Compound  Case  Functional  Remark  ε(-2/-3) − E_VBM, 4H-SiC [eV]
Si vacancy near the interface of SiO2 on 4H-SiC(11-20)  Δz = 2.3 Å into 4H-SiC from interface 1  DFT (r2SCAN)  one site in one model; one charge is only metastable; the same calculation in HSE06 missed its lab check  2.70